[r²SCAN] Si: silicon with 1 Ni, 1 P and 2 H added, and 2 Si removed, structure b5b307: energy from the start = -0.49 eV